V2GaC (P63/mmc), (10-10) surface, ending in V2Ga over 2 C
functional: r2SCAN
change in distance of the outermost V atoms from the slab midplane on relaxation: -0.22 Å
change in distance of the outermost Ga atoms from the slab midplane on relaxation: -0.06 Å

CuTi5Sb2 (#140), (1 0 0) facet, Ti-terminated, with Sb beneath
functional: r2SCAN
change in distance of the outermost Ti atoms from the slab midplane on relaxation: -0.40 Å

Pt3Co2 (#139), (0 0 1) facet, Pt-terminated, with Co beneath
functional: r2SCAN
change in distance of the outermost Pt atoms from the slab midplane on relaxation: -0.02 Å

InAs2Se6 (#15), (1 1 -1) facet, Se-terminated, with Se and AsSe2 beneath
functional: r2SCAN+rVV10
change in distance of the outermost Se atoms from the slab midplane on relaxation: -0.35 Å

CaFePN (P4/nmm), (001) surface, ending in CaN over P
functional: r2SCAN
change in distance of the outermost Ca atoms from the slab midplane on relaxation: -0.06 Å
change in distance of the outermost N atoms from the slab midplane on relaxation: 0.00 Å

GeVTe6 (C2/m), (201) surface, ending in half a plane of Te over Te, Te, half a plane of Te and V
functional: r2SCAN+rVV10
change in distance of the outermost Te atoms from the slab midplane on relaxation: -0.06 Å

VNb4Si3 (#140), (1 0 1) facet, Nb-terminated, with Si beneath
functional: r2SCAN
change in distance of the outermost Nb atoms from the slab midplane on relaxation: -0.31 Å

Li2Pd (P6/mmm), (0001) surface, ending in half a plane of Li over Pd
functional: r2SCAN
change in distance of the outermost Li atoms from the slab midplane on relaxation: -0.19 Å

tetragonal ErLiO2, (1 0 1) facet, Li-terminated, with O beneath
functional: r2SCAN
change in distance of the outermost Li atoms from the slab midplane on relaxation: -0.32 Å

Cu4FeGe2S7 (C2), (100) surface, ending in CuS over CuS and GeS
functional: r2SCAN
change in distance of the outermost Cu atoms from the slab midplane on relaxation: -0.89 Å
change in distance of the outermost S atoms from the slab midplane on relaxation: 0.12 Å

LuAlO3 (Pnma), (001) surface, ending in O over 2 O and Lu
functional: r2SCAN
change in distance of the outermost O atoms from the slab midplane on relaxation: -1.42 Å

Ba3In2Al3 (P63/mmc), (10-10) surface, ending in half a plane of Ba over 2 Al
functional: r2SCAN
change in distance of the outermost Ba atoms from the slab midplane on relaxation: -0.31 Å

Fe3Tl2S4 (#72), (1 1 0) facet, Fe-terminated, with 2 S, Tl and Fe beneath
functional: r2SCAN
change in distance of the outermost Fe atoms from the slab midplane on relaxation: -2.21 Å

Sn7Ni2Nd3 (#65), (0 1 0) facet, terminated by a half layer of NdSn, with 2 Sn beneath
functional: r2SCAN
change in distance of the outermost Sn atoms from the slab midplane on relaxation: -0.30 Å
change in distance of the outermost Nd atoms from the slab midplane on relaxation: -0.34 Å

In4Se3S2 (#12), (1 0 1) facet, In4Se3S2-terminated, with In4Se3S2 beneath
functional: r2SCAN+rVV10
change in distance of the outermost S atoms from the slab midplane on relaxation: 0.18 Å

AlTi5Sb2 (#140), (1 0 1) facet, Ti-terminated, with Sb beneath
functional: r2SCAN
change in distance of the outermost Ti atoms from the slab midplane on relaxation: -0.32 Å

β-RuP4 (P-1), (111) surface, ending in P over P and Ru
functional: r2SCAN
change in distance of the outermost P atoms from the slab midplane on relaxation: 0.03 Å

Hf7CeO16 (#2), (1 0 0) facet, O-terminated, with O and 2 O beneath
functional: r2SCAN
change in distance of the outermost O atoms from the slab midplane on relaxation: -0.05 Å

Sc2Pt2In (P4/mbm), (201) surface, ending in Pt over Sc
functional: r2SCAN
change in distance of the outermost Pt atoms from the slab midplane on relaxation: -0.26 Å

Ga3Fe2Ti3 (#189), (10-10) facet, terminated by a half layer of TiGa, with Ga beneath
functional: r2SCAN
change in distance of the outermost Ti atoms from the slab midplane on relaxation: -0.25 Å
change in distance of the outermost Ga atoms from the slab midplane on relaxation: -0.05 Å

monoclinic beta-molybdic anhydride, (1 1 0) facet, terminated by 2 O, with Mo2O3 beneath
functional: r2SCAN
change in distance of the outermost O atoms from the slab midplane on relaxation: 0.15 Å

NbCoBa4O8 (#65), (0 1 0) facet, O-terminated, with Ba2O beneath
functional: r2SCAN+U
change in distance of the outermost O atoms from the slab midplane on relaxation: -0.02 Å

t-zirconium(IV) oxide, (1 0 0) facet, ZrO2-terminated, with ZrO2 beneath
functional: r2SCAN
change in distance of the outermost Zr atoms from the slab midplane on relaxation: -0.19 Å
change in distance of the outermost O atoms from the slab midplane on relaxation: 0.14 Å

GaCr (#166), (11-20) facet, terminated by 2 Ga, with 2 Cr beneath
functional: r2SCAN
change in distance of the outermost Ga atoms from the slab midplane on relaxation: 0.08 Å

froodite (Bi2Pd), (1 0 0) facet, Bi-terminated, with Bi and Pd beneath
functional: r2SCAN
change in distance of the outermost Bi atoms from the slab midplane on relaxation: -0.13 Å

KMo3Te3 (P63/m), (21-30) surface, ending in Te over half a plane of Mo2Te4, K, 2 Mo, Te and 2 Mo
functional: r2SCAN+rVV10
change in distance of the outermost Te atoms from the slab midplane on relaxation: -0.03 Å

CuY3SiS7 (#173), (11-20) facet, Y-terminated, with YS beneath
functional: r2SCAN
change in distance of the outermost Y atoms from the slab midplane on relaxation: -0.36 Å

Ag4Sc (#87), (1 0 1) facet, Ag-terminated, with Ag and Sc beneath
functional: r2SCAN
change in distance of the outermost Ag atoms from the slab midplane on relaxation: -0.10 Å

Y2Ir2O7 (Fd-3m), (100) surface, ending in half a plane of Y2Ir2 over O
functional: r2SCAN
change in distance of the outermost Y atoms from the slab midplane on relaxation: -0.39 Å
change in distance of the outermost Ir atoms from the slab midplane on relaxation: -0.69 Å

fergusonite LaNbO4 (C2/c), (110) surface, ending in La over O
functional: r2SCAN
change in distance of the outermost La atoms from the slab midplane on relaxation: -0.26 Å

Ge2MoO6 (C2/c), (11-1) surface, ending in O over Ge
functional: r2SCAN+U
change in distance of the outermost O atoms from the slab midplane on relaxation: 0.03 Å

InAsS (#11), (1 0 -1) facet, S-terminated, with As beneath
functional: r2SCAN+rVV10
change in distance of the outermost S atoms from the slab midplane on relaxation: 0.04 Å